{"formula": "Li4BaN2", "sg": "I41/amd", "xc": "PET-OMat-S (machine-learned potential)", "V/N [Å^3/atom]": 15}